Calculated properties

According to r2SCAN, the (110) surface of AuIn8 [I4/mmm] (13.9 Å film) has a work function φ of 4.16 eV. According to MACE-MPA-0 (machine-learned potential), a neutral In-on-Sc antisite in Sc2IrInO8 [Cmmm] (24-atom cell, from the pure elements) has a formation enthalpy of 5.12 eV. At the PBEsol level, the Cl_O defect in scrutinyite (lead dioxide) (1-in-16 replacement) shows an energy of substitution of 0.92 eV. At the r2SCAN level, Ga4AlAsSb4 [Imm2] shows a theoretical largest gap near E_F of 0.602 eV and a theoretical occupied-unoccupied gap of 0.602 eV. At the LDA level, the Bi_Sn defect in orthorhombic SnGeSi10 [Pmm2, orthorhombic] (1-in-4 replacement) shows a theoretical largest gap near E_F of 0.280 eV and a theoretical occupied-unoccupied gap of 0.000 eV. At the HSE06 level, monoclinic Mg2Zn6S7Se [Cm, monoclinic] shows a theoretical largest gap near E_F of 3.187 eV and a theoretical occupied-unoccupied gap of 3.187 eV. According to HSE06, a (001)-oriented surface of triclinic KHSe3 [P-1, triclinic] (film thickness 18.9 Å) has an electron affinity χ of 3.64 eV. At the HSE06 level, tetragonal Al2PBi [I-42d, tetragonal] shows a theoretical energy band gap of 1.47 eV. At the HSE06 level, tetragonal MgNi3 [P-4m2, tetragonal] shows a DOS within ~0.4 eV of E_F of 0.606 states/eV per atom, a Hill shear modulus of 66.24 GPa, a Hill Young's modulus E_H of 172.3 GPa, a C11 of 240.1 GPa, a C12 of 87.55 GPa and a C13 of 107.0 GPa. According to PET-OMat-S (machine-learned potential), monoclinic OsBiSe [P21/c, monoclinic] has a formation energy of 0.04 eV atom⁻¹. According to WC, a (001)-oriented surface of monoclinic IrSbP [P21/c, monoclinic] (film thickness 11.5 Å) (remark: doubtful: it includes the strain energy of another functional's geometry) has a surface energy per unit area of 1.49 J/m^2. At the LDA+U level, orthorhombic Na2NiVF7 [Imma, orthorhombic] (remark: not the ground state) shows a largest on-site spin moment of 1.863 μB. When undoped Ta2O5 (phase not stated) is measured, the band gap is 3.9 eV. According to HSE06, Bi substituting for Ta in Ta2O5 [Cmmm] (25% Bi) has a theoretical largest gap near E_F of 2.659 eV and a theoretical occupied-unoccupied gap of 2.659 eV. At the r2SCAN level, the Ta_Pt defect in 1T-platinum ditelluride (1-in-9 replacement) (remark: doubtful: it relaxed to a cell whose proportions differ from the given one's by over 8%) shows an energy of substitution of 1.11 eV. At the r2SCAN level, the neutral Ga_As defect in tetragonal Pt5GaAs [P4/mmm, tetragonal] (cell size N_atoms = 28) shows a mean radial displacement of the defect's first coordination shell (positive outward) of 0.000 angstrom and a maximum change in position of a host atom of 0.016 angstrom. According to SG4, a (001)-oriented surface of orthorhombic Rb2CdO2 [Pbcn, orthorhombic] (film thickness 9.4 Å) (remark: doubtful: it includes the strain energy of another functional's geometry) has a surface energy per unit area of 0.33 J/m^2.